r2SCAN+rVV10 gives Mo$_{2}$ZrO$_{8}$ [C2/m] a lattice thermal conductivity along the most conductive direction at room temperature (dispersion-corrected r2SCAN) of 2.6 W/(m K). r2SCAN meta-GGA predicts that ilmenite-type SnZnO$_{3}$ [R$\bar{3}$] has a lattice thermal conductivity along the most conductive direction at room temperature (dispersion-corrected r2SCAN) of 7.61 W/(m K). r2SCAN meta-GGA predicts that LaOBr [P4/nmm] has a lattice thermal conductivity along the most conductive direction at room temperature (dispersion-corrected r2SCAN) of 6.62 W/(m K).